Relaxed structures from a DFT study of these cases:
- a 2-atom Mn cluster on Ag(111)
- a single Mn adatom on Ag(111)
- a 3-atom Mn cluster on Ag(111)
- a 4-atom Mn cluster on Ag(111)
- a 5-atom Mn cluster on Ag(111)
- a 6-atom Mn cluster on Ag(111)

They can include metastable forms and reference structures, such as a clean host or a free molecule. Learned potentials proposed many of the starting structures, and made any amorphous part.

A slab (Ag64Mn4, net moment 0.1 μB), relaxed in PBEsol with the first 32 atoms held:
68
Lattice="11.467 0 0 5.7335 9.9307 0 0 0 25.4569" pbc="T T F"
Ag 1.433 0.827 1.989
Ag 4.3 0.827 1.989
Ag 7.167 0.827 1.989
Ag 10.034 0.827 1.989
Ag 2.867 3.31 1.989
Ag 5.734 3.31 1.989
Ag 8.601 3.31 1.989
Ag 11.467 3.31 1.989
Ag 4.3 5.793 1.989
Ag 7.167 5.793 1.989
Ag 10.034 5.793 1.989
Ag 12.901 5.793 1.989
Ag 5.734 8.275 1.989
Ag 8.601 8.275 1.989
Ag 11.467 8.275 1.989
Ag 14.333 8.275 1.989
Ag 2.867 1.655 4.33
Ag 5.734 1.655 4.33
Ag 8.601 1.655 4.33
Ag 11.467 1.655 4.33
Ag 4.3 4.138 4.33
Ag 7.167 4.138 4.33
Ag 10.034 4.138 4.33
Ag 12.901 4.138 4.33
Ag 5.734 6.621 4.33
Ag 8.601 6.621 4.33
Ag 11.467 6.621 4.33
Ag 14.333 6.621 4.33
Ag 7.167 9.103 4.33
Ag 10.034 9.103 4.33
Ag 12.9 9.103 4.33
Ag 15.767 9.103 4.33
Ag 7.169 2.494 6.622
Ag 10.032 2.494 6.622
Ag 5.729 4.968 6.644
Ag 8.6 4.957 6.648
Ag 11.471 4.968 6.644
Ag 7.166 7.444 6.636
Ag 10.034 7.444 6.636
Ag 12.901 7.452 6.637
Ag 15.767 7.452 6.637
Ag 5.743 9.924 6.618
Ag 8.6 9.93 6.648
Ag 11.458 9.924 6.618
Ag 14.334 9.929 6.632
Ag 4.306 2.478 6.651
Ag 12.894 2.478 6.652
Ag 14.334 4.973 6.652
Ag 7.1 0.864 8.896
Ag 10.101 0.864 8.896
Ag 2.867 3.312 8.948
Ag 1.443 0.818 8.983
Ag 4.29 0.818 8.982
Ag 5.731 3.324 8.976
Ag 8.6 3.302 9.018
Ag 11.47 3.324 8.976
Ag 4.307 5.797 8.981
Ag 7.173 5.785 8.962
Ag 10.027 5.785 8.962
Ag 12.893 5.797 8.981
Ag 14.334 8.237 8.968
Ag 5.758 8.262 8.979
Ag 8.6 8.264 8.958
Ag 11.442 8.262 8.979
Mn 12.934 9.203 11.033
Mn 15.735 9.203 11.032
Mn 8.6 1.379 11.054
Mn 14.335 9.606 13

A slab (Ag64Mn5, net moment 4.5 μB), relaxed in r2SCAN+rVV10 with the first 32 atoms held:
69
Lattice="11.5315 0 0 5.7657 9.9866 0 0 0 25.6" pbc="T T F"
Ag 1.441 0.832 2
Ag 4.324 0.832 2
Ag 7.207 0.832 2
Ag 10.09 0.832 2
Ag 2.883 3.329 2
Ag 5.766 3.329 2
Ag 8.649 3.329 2
Ag 11.532 3.329 2
Ag 4.324 5.826 2
Ag 7.207 5.826 2
Ag 10.09 5.826 2
Ag 12.973 5.826 2
Ag 5.766 8.322 2
Ag 8.649 8.322 2
Ag 11.532 8.322 2
Ag 14.414 8.322 2
Ag 2.883 1.664 4.354
Ag 5.766 1.664 4.354
Ag 8.649 1.664 4.354
Ag 11.532 1.664 4.354
Ag 4.324 4.161 4.354
Ag 7.207 4.161 4.354
Ag 10.09 4.161 4.354
Ag 12.973 4.161 4.354
Ag 5.766 6.658 4.354
Ag 8.649 6.658 4.354
Ag 11.532 6.658 4.354
Ag 14.414 6.658 4.354
Ag 7.207 9.154 4.354
Ag 10.09 9.154 4.354
Ag 12.973 9.154 4.354
Ag 15.856 9.154 4.354
Ag 2.881 0.007 6.717
Ag 5.771 0.004 6.699
Ag 8.649 0.011 6.674
Ag 11.541 0.018 6.679
Ag 1.441 2.49 6.676
Ag 4.337 2.503 6.679
Ag 7.205 2.499 6.7
Ag 10.089 2.492 6.678
Ag 5.784 4.99 6.657
Ag 8.662 4.993 6.686
Ag 11.538 4.993 6.679
Ag 14.408 4.988 6.667
Ag 7.215 7.486 6.669
Ag 10.092 7.489 6.7
Ag 12.973 7.491 6.665
Ag 15.864 7.517 6.659
Ag 4.34 5.857 8.908
Ag 4.344 0.839 9.05
Ag 2.887 3.264 9.004
Ag 8.652 3.323 9.035
Ag 11.503 3.308 9.024
Ag 7.255 5.813 9.036
Ag 12.942 5.855 9.029
Ag 11.524 8.331 9.046
Ag 5.852 8.361 8.994
Ag 14.363 8.359 9.005
Ag 1.433 0.846 9.107
Ag 7.215 0.847 9.062
Ag 10.087 0.842 9.059
Ag 5.78 3.34 9.088
Ag 10.102 5.813 9.062
Ag 8.668 8.319 9.053
Mn 12.972 4.171 11.13
Mn 5.734 6.651 11.146
Mn 15.888 9.032 11.137
Mn 4.177 4.323 11.168
Mn 14.421 6.68 11.213

A slab (Ag64Mn5, net moment 4.5 μB), relaxed in r2SCAN+rVV10 with the first 32 atoms held:
69
Lattice="11.5315 0 0 5.7657 9.9866 0 0 0 25.6" pbc="T T F"
Ag 1.441 0.832 2
Ag 4.324 0.832 2
Ag 7.207 0.832 2
Ag 10.09 0.832 2
Ag 2.883 3.329 2
Ag 5.766 3.329 2
Ag 8.649 3.329 2
Ag 11.532 3.329 2
Ag 4.324 5.826 2
Ag 7.207 5.826 2
Ag 10.09 5.826 2
Ag 12.973 5.826 2
Ag 5.766 8.322 2
Ag 8.649 8.322 2
Ag 11.532 8.322 2
Ag 14.414 8.322 2
Ag 2.883 1.664 4.354
Ag 5.766 1.664 4.354
Ag 8.649 1.664 4.354
Ag 11.532 1.664 4.354
Ag 4.324 4.161 4.354
Ag 7.207 4.161 4.354
Ag 10.09 4.161 4.354
Ag 12.973 4.161 4.354
Ag 5.766 6.658 4.354
Ag 8.649 6.658 4.354
Ag 11.532 6.658 4.354
Ag 14.414 6.658 4.354
Ag 7.207 9.154 4.354
Ag 10.09 9.154 4.354
Ag 12.973 9.154 4.354
Ag 15.856 9.154 4.354
Ag 10.076 2.49 6.648
Ag 11.535 0.009 6.68
Ag 1.46 2.494 6.658
Ag 4.331 2.501 6.685
Ag 7.205 2.503 6.689
Ag 2.888 4.996 6.682
Ag 5.772 5 6.688
Ag 8.664 4.997 6.69
Ag 11.54 5.007 6.661
Ag 4.331 7.502 6.69
Ag 7.208 7.497 6.694
Ag 10.092 7.484 6.701
Ag 12.985 7.505 6.677
Ag 8.661 9.981 6.675
Ag 11.537 9.985 6.697
Ag 14.404 9.974 6.671
Ag 11.525 3.306 8.909
Ag 1.508 0.804 9.013
Ag 4.347 0.831 9.043
Ag 7.2 0.843 9.047
Ag 10.013 0.805 8.996
Ag 2.928 3.307 9.038
Ag 8.611 3.352 9.043
Ag 7.221 5.84 9.032
Ag 4.369 5.859 9.032
Ag 12.979 5.902 9.008
Ag 11.531 8.327 9.049
Ag 5.768 3.351 9.056
Ag 10.091 5.824 9.094
Ag 5.782 8.323 9.069
Ag 8.659 8.316 9.057
Ag 14.436 8.321 9.099
Mn 11.506 0.142 11.142
Mn 2.896 4.998 11.133
Mn 1.449 2.485 11.223
Mn 10.131 2.517 11.151
Mn 11.693 4.841 11.173

A slab (Ag64Mn5, net moment 4.6 μB), relaxed in r2SCAN+rVV10 with the first 32 atoms held:
69
Lattice="11.5315 0 0 5.7657 9.9866 0 0 0 25.6" pbc="T T F"
Ag 1.441 0.832 2
Ag 4.324 0.832 2
Ag 7.207 0.832 2
Ag 10.09 0.832 2
Ag 2.883 3.329 2
Ag 5.766 3.329 2
Ag 8.649 3.329 2
Ag 11.532 3.329 2
Ag 4.324 5.826 2
Ag 7.207 5.826 2
Ag 10.09 5.826 2
Ag 12.973 5.826 2
Ag 5.766 8.322 2
Ag 8.649 8.322 2
Ag 11.532 8.322 2
Ag 14.414 8.322 2
Ag 2.883 1.664 4.354
Ag 5.766 1.664 4.354
Ag 8.649 1.664 4.354
Ag 11.532 1.664 4.354
Ag 4.324 4.161 4.354
Ag 7.207 4.161 4.354
Ag 10.09 4.161 4.354
Ag 12.973 4.161 4.354
Ag 5.766 6.658 4.354
Ag 8.649 6.658 4.354
Ag 11.532 6.658 4.354
Ag 14.414 6.658 4.354
Ag 7.207 9.154 4.354
Ag 10.09 9.154 4.354
Ag 12.973 9.154 4.354
Ag 15.856 9.154 4.354
Ag 11.52 0.012 6.637
Ag 12.976 2.528 6.646
Ag 7.237 7.481 6.647
Ag 5.766 0.015 6.703
Ag 8.654 0.009 6.694
Ag 4.318 2.49 6.708
Ag 7.214 2.505 6.7
Ag 10.097 2.505 6.684
Ag 2.901 4.995 6.712
Ag 5.769 5.002 6.694
Ag 8.664 4.991 6.688
Ag 11.54 5.014 6.684
Ag 10.107 7.494 6.684
Ag 12.986 7.511 6.7
Ag 15.846 7.487 6.66
Ag 8.661 9.976 6.664
Ag 1.429 0.881 8.889
Ag 5.799 8.306 8.889
Ag 7.201 0.84 9.048
Ag 5.759 3.326 9.027
Ag 11.534 3.386 9.038
Ag 7.234 5.79 9.04
Ag 13 5.851 9.03
Ag 11.559 8.334 9.05
Ag 4.307 0.818 9.108
Ag 10.056 0.89 9.056
Ag 2.88 3.333 9.083
Ag 8.655 3.343 9.055
Ag 4.354 5.849 9.086
Ag 10.111 5.831 9.053
Ag 8.702 8.281 9.059
Ag 14.45 8.35 9.095
Mn 16.284 9.202 11.136
Mn 8.192 9.944 11.138
Mn 11.723 1.675 11.172
Mn 6.996 7.485 11.173
Mn 6.47 9.574 13.042

A slab (Ag64Mn5, net moment 4.8 μB), relaxed in r2SCAN+rVV10 with the first 32 atoms held:
69
Lattice="11.5315 0 0 5.7657 9.9866 0 0 0 25.6" pbc="T T F"
Ag 1.441 0.832 2
Ag 4.324 0.832 2
Ag 7.207 0.832 2
Ag 10.09 0.832 2
Ag 2.883 3.329 2
Ag 5.766 3.329 2
Ag 8.649 3.329 2
Ag 11.532 3.329 2
Ag 4.324 5.826 2
Ag 7.207 5.826 2
Ag 10.09 5.826 2
Ag 12.973 5.826 2
Ag 5.766 8.322 2
Ag 8.649 8.322 2
Ag 11.532 8.322 2
Ag 14.414 8.322 2
Ag 2.883 1.664 4.354
Ag 5.766 1.664 4.354
Ag 8.649 1.664 4.354
Ag 11.532 1.664 4.354
Ag 4.324 4.161 4.354
Ag 7.207 4.161 4.354
Ag 10.09 4.161 4.354
Ag 12.973 4.161 4.354
Ag 5.766 6.658 4.354
Ag 8.649 6.658 4.354
Ag 11.532 6.658 4.354
Ag 14.414 6.658 4.354
Ag 7.207 9.154 4.354
Ag 10.09 9.154 4.354
Ag 12.973 9.154 4.354
Ag 15.856 9.154 4.354
Ag 0.014 0.002 6.702
Ag 2.883 0.011 6.7
Ag 5.757 0 6.699
Ag 1.442 2.493 6.659
Ag 4.328 2.491 6.657
Ag 7.215 2.485 6.662
Ag 10.085 2.486 6.662
Ag 5.771 4.994 6.664
Ag 8.649 4.995 6.696
Ag 11.528 4.995 6.663
Ag 14.416 5.015 6.657
Ag 7.21 7.491 6.706
Ag 10.09 7.492 6.706
Ag 12.974 7.503 6.677
Ag 15.858 7.504 6.675
Ag 14.417 9.974 6.69
Ag 2.89 3.371 8.934
Ag 7.219 0.813 9.028
Ag 10.085 0.816 9.028
Ag 5.817 3.29 8.985
Ag 8.65 3.312 9.023
Ag 11.483 3.295 8.982
Ag 4.393 5.877 8.99
Ag 12.905 5.869 8.994
Ag 8.65 8.336 9.049
Ag 1.443 0.844 9.099
Ag 4.332 0.833 9.089
Ag 7.215 5.811 9.061
Ag 10.082 5.813 9.058
Ag 5.777 8.341 9.06
Ag 11.527 8.336 9.061
Ag 14.416 8.314 9.094
Mn 4.465 4.202 11.093
Mn 12.858 4.175 11.092
Mn 2.919 1.932 11.228
Mn 14.412 6.413 11.198
Mn 2.898 4.16 13.106

A slab (Ag64Mn5, net moment 4.2 μB), relaxed in RPBE with the first 32 atoms held:
69
Lattice="11.9102 0 0 5.9551 10.3145 0 0 0 26.4407" pbc="T T F"
Ag 1.488 0.859 2.066
Ag 4.466 0.859 2.066
Ag 7.444 0.859 2.066
Ag 10.421 0.859 2.066
Ag 2.978 3.438 2.066
Ag 5.955 3.438 2.066
Ag 8.933 3.438 2.066
Ag 11.911 3.438 2.066
Ag 4.466 6.017 2.066
Ag 7.444 6.017 2.066
Ag 10.421 6.017 2.066
Ag 13.399 6.017 2.066
Ag 5.955 8.595 2.066
Ag 8.933 8.595 2.066
Ag 11.911 8.595 2.066
Ag 14.887 8.595 2.066
Ag 2.978 1.719 4.497
Ag 5.955 1.719 4.497
Ag 8.933 1.719 4.497
Ag 11.911 1.719 4.497
Ag 4.466 4.298 4.497
Ag 7.444 4.298 4.497
Ag 10.421 4.298 4.497
Ag 13.399 4.298 4.497
Ag 5.955 6.877 4.497
Ag 8.933 6.877 4.497
Ag 11.911 6.877 4.497
Ag 14.887 6.877 4.497
Ag 7.444 9.455 4.497
Ag 10.421 9.455 4.497
Ag 13.399 9.455 4.497
Ag 16.377 9.455 4.497
Ag 2.972 0.004 6.923
Ag 5.956 0.003 6.903
Ag 8.932 0.01 6.89
Ag 11.913 0.011 6.9
Ag 1.486 2.571 6.894
Ag 4.473 2.588 6.896
Ag 7.432 2.585 6.915
Ag 10.425 2.563 6.915
Ag 11.913 5.147 6.893
Ag 14.871 5.145 6.869
Ag 5.97 5.152 6.865
Ag 8.934 5.154 6.899
Ag 7.444 7.728 6.883
Ag 10.419 7.729 6.903
Ag 13.394 7.733 6.873
Ag 16.38 7.766 6.861
Ag 4.461 6.051 9.154
Ag 4.482 0.864 9.329
Ag 7.443 0.88 9.336
Ag 2.982 3.359 9.313
Ag 8.936 3.425 9.313
Ag 7.48 6.003 9.348
Ag 10.427 5.993 9.332
Ag 13.347 6.059 9.316
Ag 6.051 8.62 9.304
Ag 8.952 8.584 9.327
Ag 11.887 8.607 9.321
Ag 14.804 8.629 9.292
Ag 10.416 0.826 9.407
Ag 1.475 0.864 9.38
Ag 11.896 3.412 9.357
Ag 5.951 3.462 9.418
Mn 13.491 4.377 11.46
Mn 4.255 4.568 11.488
Mn 5.8 6.808 11.455
Mn 14.931 6.854 11.515
Mn 16.371 9.133 11.471

A slab (Ag64Mn5, net moment 4.1 μB), relaxed in PBEsol with the first 32 atoms held:
69
Lattice="11.467 0 0 5.7335 9.9307 0 0 0 25.4569" pbc="T T F"
Ag 1.433 0.827 1.989
Ag 4.3 0.827 1.989
Ag 7.167 0.827 1.989
Ag 10.034 0.827 1.989
Ag 2.867 3.31 1.989
Ag 5.734 3.31 1.989
Ag 8.601 3.31 1.989
Ag 11.467 3.31 1.989
Ag 4.3 5.793 1.989
Ag 7.167 5.793 1.989
Ag 10.034 5.793 1.989
Ag 12.901 5.793 1.989
Ag 5.734 8.275 1.989
Ag 8.601 8.275 1.989
Ag 11.467 8.275 1.989
Ag 14.333 8.275 1.989
Ag 2.867 1.655 4.33
Ag 5.734 1.655 4.33
Ag 8.601 1.655 4.33
Ag 11.467 1.655 4.33
Ag 4.3 4.138 4.33
Ag 7.167 4.138 4.33
Ag 10.034 4.138 4.33
Ag 12.901 4.138 4.33
Ag 5.734 6.621 4.33
Ag 8.601 6.621 4.33
Ag 11.467 6.621 4.33
Ag 14.333 6.621 4.33
Ag 7.167 9.103 4.33
Ag 10.034 9.103 4.33
Ag 12.9 9.103 4.33
Ag 15.767 9.103 4.33
Ag 8.598 0.015 6.639
Ag 11.47 0.013 6.649
Ag 1.429 2.474 6.64
Ag 4.31 2.489 6.647
Ag 5.75 4.958 6.614
Ag 8.606 4.959 6.647
Ag 11.463 4.952 6.64
Ag 14.314 4.953 6.615
Ag 7.171 7.44 6.632
Ag 12.893 7.445 6.621
Ag 15.769 7.482 6.607
Ag 2.862 0.003 6.67
Ag 5.735 0 6.654
Ag 7.157 2.489 6.662
Ag 10.034 2.468 6.659
Ag 10.033 7.441 6.655
Ag 4.293 5.828 8.803
Ag 5.82 8.295 8.948
Ag 14.253 8.31 8.938
Ag 1.425 0.831 9.031
Ag 4.313 0.831 8.983
Ag 7.16 0.85 8.992
Ag 10.027 0.795 9.05
Ag 2.87 3.242 8.956
Ag 8.602 3.295 8.972
Ag 11.447 3.28 8.998
Ag 7.206 5.776 8.992
Ag 10.036 5.772 8.99
Ag 12.846 5.825 8.96
Ag 8.618 8.267 8.983
Ag 11.444 8.286 8.982
Ag 5.732 3.339 9.061
Mn 12.983 4.202 11.031
Mn 5.594 6.534 11.022
Mn 15.764 8.749 11.046
Mn 4.076 4.422 11.057
Mn 14.381 6.589 11.069

A slab (Ag64Mn5, net moment 4.7 μB), relaxed in RPBE with the first 32 atoms held:
69
Lattice="11.9102 0 0 5.9551 10.3145 0 0 0 26.4407" pbc="T T F"
Ag 1.488 0.859 2.066
Ag 4.466 0.859 2.066
Ag 7.444 0.859 2.066
Ag 10.421 0.859 2.066
Ag 2.978 3.438 2.066
Ag 5.955 3.438 2.066
Ag 8.933 3.438 2.066
Ag 11.911 3.438 2.066
Ag 4.466 6.017 2.066
Ag 7.444 6.017 2.066
Ag 10.421 6.017 2.066
Ag 13.399 6.017 2.066
Ag 5.955 8.595 2.066
Ag 8.933 8.595 2.066
Ag 11.911 8.595 2.066
Ag 14.887 8.595 2.066
Ag 2.978 1.719 4.497
Ag 5.955 1.719 4.497
Ag 8.933 1.719 4.497
Ag 11.911 1.719 4.497
Ag 4.466 4.298 4.497
Ag 7.444 4.298 4.497
Ag 10.421 4.298 4.497
Ag 13.399 4.298 4.497
Ag 5.955 6.877 4.497
Ag 8.933 6.877 4.497
Ag 11.911 6.877 4.497
Ag 14.887 6.877 4.497
Ag 7.444 9.455 4.497
Ag 10.421 9.455 4.497
Ag 13.399 9.455 4.497
Ag 16.377 9.455 4.497
Ag 0.019 0.005 6.914
Ag 2.977 0.021 6.921
Ag 5.936 0.005 6.914
Ag 4.475 2.571 6.861
Ag 7.446 2.566 6.875
Ag 10.419 2.566 6.875
Ag 13.39 2.571 6.861
Ag 5.955 5.16 6.878
Ag 8.933 5.159 6.896
Ag 11.911 5.16 6.878
Ag 14.888 5.181 6.868
Ag 7.446 7.74 6.91
Ag 10.42 7.74 6.91
Ag 13.4 7.745 6.895
Ag 16.375 7.745 6.895
Ag 14.888 10.288 6.907
Ag 2.977 3.45 9.172
Ag 7.455 0.832 9.306
Ag 10.411 0.832 9.305
Ag 6.007 3.409 9.287
Ag 8.933 3.417 9.283
Ag 11.858 3.41 9.286
Ag 7.457 6.007 9.327
Ag 10.408 6.007 9.326
Ag 4.546 6.064 9.301
Ag 13.319 6.063 9.303
Ag 5.97 8.619 9.332
Ag 8.933 8.619 9.327
Ag 11.895 8.618 9.332
Ag 1.489 0.883 9.431
Ag 4.467 0.882 9.428
Ag 14.888 8.55 9.434
Mn 4.468 4.265 11.387
Mn 13.398 4.261 11.389
Mn 2.985 2.084 11.602
Mn 14.889 6.425 11.572
Mn 2.982 4.252 13.398

A slab (Ag64Mn5, net moment 4.6 μB), relaxed in PBEsol with the first 32 atoms held:
69
Lattice="11.467 0 0 5.7335 9.9307 0 0 0 25.4569" pbc="T T F"
Ag 1.433 0.827 1.989
Ag 4.3 0.827 1.989
Ag 7.167 0.827 1.989
Ag 10.034 0.827 1.989
Ag 2.867 3.31 1.989
Ag 5.734 3.31 1.989
Ag 8.601 3.31 1.989
Ag 11.467 3.31 1.989
Ag 4.3 5.793 1.989
Ag 7.167 5.793 1.989
Ag 10.034 5.793 1.989
Ag 12.901 5.793 1.989
Ag 5.734 8.275 1.989
Ag 8.601 8.275 1.989
Ag 11.467 8.275 1.989
Ag 14.333 8.275 1.989
Ag 2.867 1.655 4.33
Ag 5.734 1.655 4.33
Ag 8.601 1.655 4.33
Ag 11.467 1.655 4.33
Ag 4.3 4.138 4.33
Ag 7.167 4.138 4.33
Ag 10.034 4.138 4.33
Ag 12.901 4.138 4.33
Ag 5.734 6.621 4.33
Ag 8.601 6.621 4.33
Ag 11.467 6.621 4.33
Ag 14.333 6.621 4.33
Ag 7.167 9.103 4.33
Ag 10.034 9.103 4.33
Ag 12.9 9.103 4.33
Ag 15.767 9.103 4.33
Ag 4.311 2.475 6.61
Ag 7.175 2.467 6.625
Ag 10.026 2.467 6.625
Ag 12.89 2.476 6.61
Ag 5.738 4.964 6.627
Ag 11.462 4.964 6.627
Ag 14.334 4.993 6.611
Ag 12.899 7.461 6.639
Ag 15.768 7.461 6.639
Ag 0.015 0.004 6.66
Ag 2.867 0.016 6.667
Ag 5.719 0.003 6.66
Ag 8.6 4.963 6.651
Ag 7.168 7.448 6.66
Ag 10.032 7.448 6.66
Ag 14.334 9.908 6.658
Ag 2.867 3.337 8.823
Ag 5.788 3.275 8.939
Ag 11.413 3.276 8.939
Ag 4.377 5.835 8.94
Ag 12.824 5.834 8.94
Ag 7.178 0.8 8.966
Ag 10.023 0.8 8.966
Ag 8.6 3.29 8.956
Ag 7.18 5.784 8.989
Ag 10.02 5.784 8.988
Ag 5.748 8.294 8.988
Ag 8.6 8.296 8.981
Ag 11.453 8.294 8.988
Ag 1.431 0.849 9.054
Ag 4.303 0.848 9.053
Ag 14.334 8.232 9.061
Mn 4.304 4.094 10.964
Mn 12.898 4.092 10.964
Mn 2.87 1.995 11.142
Mn 14.334 6.136 11.126
Mn 2.868 4.063 12.816

A slab (Ag64Mn6, net moment 0.2 μB), relaxed in r2SCAN+rVV10 with the first 32 atoms held:
70
Lattice="11.5315 0 0 5.7657 9.9866 0 0 0 25.6" pbc="T T F"
Ag 1.441 0.832 2
Ag 4.324 0.832 2
Ag 7.207 0.832 2
Ag 10.09 0.832 2
Ag 2.883 3.329 2
Ag 5.766 3.329 2
Ag 8.649 3.329 2
Ag 11.532 3.329 2
Ag 4.324 5.826 2
Ag 7.207 5.826 2
Ag 10.09 5.826 2
Ag 12.973 5.826 2
Ag 5.766 8.322 2
Ag 8.649 8.322 2
Ag 11.532 8.322 2
Ag 14.414 8.322 2
Ag 2.883 1.664 4.354
Ag 5.766 1.664 4.354
Ag 8.649 1.664 4.354
Ag 11.532 1.664 4.354
Ag 4.324 4.161 4.354
Ag 7.207 4.161 4.354
Ag 10.09 4.161 4.354
Ag 12.973 4.161 4.354
Ag 5.766 6.658 4.354
Ag 8.649 6.658 4.354
Ag 11.532 6.658 4.354
Ag 14.414 6.658 4.354
Ag 7.207 9.154 4.354
Ag 10.09 9.154 4.354
Ag 12.973 9.154 4.354
Ag 15.856 9.154 4.354
Ag 14.407 5.006 6.644
Ag 2.877 0.007 6.71
Ag 5.771 0.003 6.696
Ag 8.65 0.011 6.682
Ag 11.539 0.016 6.683
Ag 1.435 2.488 6.677
Ag 4.34 2.5 6.668
Ag 7.202 2.497 6.704
Ag 10.09 2.494 6.685
Ag 5.784 4.986 6.665
Ag 8.661 4.992 6.687
Ag 11.532 4.994 6.679
Ag 7.22 7.491 6.677
Ag 10.084 7.496 6.714
Ag 12.969 7.498 6.669
Ag 15.863 7.515 6.665
Ag 2.886 3.351 8.933
Ag 4.342 5.847 8.924
Ag 4.349 0.817 9.043
Ag 8.65 3.321 9.036
Ag 11.503 3.318 9.047
Ag 7.254 5.811 9.033
Ag 12.926 5.864 9.019
Ag 14.361 8.345 9.021
Ag 5.84 8.354 8.998
Ag 1.429 0.842 9.127
Ag 7.217 0.836 9.07
Ag 10.088 0.841 9.065
Ag 5.779 3.319 9.102
Ag 10.094 5.815 9.066
Ag 8.659 8.334 9.097
Ag 11.521 8.33 9.058
Mn 15.874 9.025 11.149
Mn 3.001 1.849 11.18
Mn 12.986 4.19 11.171
Mn 4.242 4.308 11.23
Mn 14.438 6.622 11.224
Mn 5.753 6.656 11.153

A slab (Ag64Mn6, net moment 0.2 μB), relaxed in r2SCAN+rVV10 with the first 32 atoms held:
70
Lattice="11.5315 0 0 5.7657 9.9866 0 0 0 25.6" pbc="T T F"
Ag 1.441 0.832 2
Ag 4.324 0.832 2
Ag 7.207 0.832 2
Ag 10.09 0.832 2
Ag 2.883 3.329 2
Ag 5.766 3.329 2
Ag 8.649 3.329 2
Ag 11.532 3.329 2
Ag 4.324 5.826 2
Ag 7.207 5.826 2
Ag 10.09 5.826 2
Ag 12.973 5.826 2
Ag 5.766 8.322 2
Ag 8.649 8.322 2
Ag 11.532 8.322 2
Ag 14.414 8.322 2
Ag 2.883 1.664 4.354
Ag 5.766 1.664 4.354
Ag 8.649 1.664 4.354
Ag 11.532 1.664 4.354
Ag 4.324 4.161 4.354
Ag 7.207 4.161 4.354
Ag 10.09 4.161 4.354
Ag 12.973 4.161 4.354
Ag 5.766 6.658 4.354
Ag 8.649 6.658 4.354
Ag 11.532 6.658 4.354
Ag 14.414 6.658 4.354
Ag 7.207 9.154 4.354
Ag 10.09 9.154 4.354
Ag 12.973 9.154 4.354
Ag 15.856 9.154 4.354
Ag 2.9 0.012 6.647
Ag 5.76 0.007 6.699
Ag 8.65 0.01 6.693
Ag 11.526 -0.001 6.662
Ag 4.333 2.499 6.701
Ag 7.221 2.511 6.698
Ag 10.101 2.511 6.701
Ag 12.971 2.514 6.671
Ag 5.763 4.991 6.681
Ag 8.66 5.002 6.687
Ag 11.553 4.984 6.677
Ag 14.416 4.998 6.694
Ag 7.203 7.486 6.661
Ag 10.114 7.485 6.654
Ag 12.983 7.49 6.702
Ag 15.855 7.494 6.682
Ag 1.453 0.826 8.934
Ag 8.676 8.314 8.926
Ag 7.213 0.853 9.034
Ag 2.909 3.362 9.047
Ag 4.319 5.831 9.05
Ag 7.157 5.818 9.025
Ag 10.175 5.808 9.003
Ag 5.725 8.298 9.027
Ag 11.584 8.35 9.048
Ag 4.343 0.858 9.11
Ag 10.069 0.858 9.051
Ag 5.78 3.337 9.063
Ag 8.656 3.335 9.076
Ag 11.53 3.339 9.132
Ag 12.993 5.83 9.091
Ag 14.426 8.345 9.06
Mn 1.568 2.323 11.184
Mn 8.663 5.151 11.153
Mn 7.236 7.545 11.234
Mn 10.079 7.508 11.164
Mn 8.572 9.855 11.239
Mn 5.784 9.976 11.179

A slab (Ag64Mn6, net moment 0.3 μB), relaxed in r2SCAN+rVV10 with the first 32 atoms held:
70
Lattice="11.5315 0 0 5.7657 9.9866 0 0 0 25.6" pbc="T T F"
Ag 1.441 0.832 2
Ag 4.324 0.832 2
Ag 7.207 0.832 2
Ag 10.09 0.832 2
Ag 2.883 3.329 2
Ag 5.766 3.329 2
Ag 8.649 3.329 2
Ag 11.532 3.329 2
Ag 4.324 5.826 2
Ag 7.207 5.826 2
Ag 10.09 5.826 2
Ag 12.973 5.826 2
Ag 5.766 8.322 2
Ag 8.649 8.322 2
Ag 11.532 8.322 2
Ag 14.414 8.322 2
Ag 2.883 1.664 4.354
Ag 5.766 1.664 4.354
Ag 8.649 1.664 4.354
Ag 11.532 1.664 4.354
Ag 4.324 4.161 4.354
Ag 7.207 4.161 4.354
Ag 10.09 4.161 4.354
Ag 12.973 4.161 4.354
Ag 5.766 6.658 4.354
Ag 8.649 6.658 4.354
Ag 11.532 6.658 4.354
Ag 14.414 6.658 4.354
Ag 7.207 9.154 4.354
Ag 10.09 9.154 4.354
Ag 12.973 9.154 4.354
Ag 15.856 9.154 4.354
Ag 11.518 5.004 6.624
Ag 0.01 0.001 6.699
Ag 2.889 0.001 6.669
Ag 8.68 0.001 6.713
Ag 4.317 2.501 6.681
Ag 7.214 2.494 6.694
Ag 10.08 2.49 6.669
Ag 12.97 2.494 6.681
Ag 2.901 4.991 6.659
Ag 5.764 4.984 6.687
Ag 8.635 4.987 6.688
Ag 4.338 7.495 6.69
Ag 7.216 7.487 6.719
Ag 10.101 7.51 6.692
Ag 12.992 7.517 6.654
Ag 11.559 9.979 6.676
Ag 12.953 5.862 8.888
Ag 1.491 0.783 9.044
Ag 4.399 0.781 8.97
Ag 7.252 0.818 9.036
Ag 5.784 3.285 9.049
Ag 2.823 3.362 9.05
Ag 11.461 3.393 8.954
Ag 4.369 5.866 9.037
Ag 10.024 5.861 9.01
Ag 10.145 0.858 9.115
Ag 8.646 3.33 9.083
Ag 7.187 5.808 9.07
Ag 5.778 8.338 9.074
Ag 8.668 8.328 9.067
Ag 11.566 8.299 9.102
Ag 14.443 8.335 9.092
Mn 11.61 5.109 11.106
Mn 3.17 1.607 11.161
Mn 11.964 2.078 11.181
Mn 4.402 4.199 11.181
Mn 14.221 6.407 11.176
Mn 13.575 3.875 12.249
